At the DFT-r2SCAN level, F4La2S2Sr (I4/mmm) shows an average on-site IFC (Sr) of 138 N/m, an average on-site IFC (La) of 142 N/m, an average on-site IFC (S) of 101 N/m and an average on-site IFC (F) of 74 N/m.
At the r2SCAN+U level, NiO8PdV2 (P-3m1) (at T = 300 K) shows a lattice thermal conductivity κL in the a direction of 11 W/(m K), a lattice contribution to the b-axis thermal conductivity of 11 W/(m K) and a κL,c of 10 W/(m K).